DFT (r2SCAN) predicts that CuRu₂Ti₆Zn₃ [Cmmm] has a mean separation ⟨d⟩ between copper and its 8 closest neighbors of 2.655 Å.

DFT (r2SCAN) predicts that AuBi₃Ca₆Cu₂ [Immm] has a mean separation ⟨d⟩ between copper and its 8 closest neighbors of 3.268 Å.

DFT (r2SCAN) gives Au₂Bi₃Ca₆Cu [Immm] a mean separation ⟨d⟩ between copper and its 8 closest neighbors of 3.281 Å.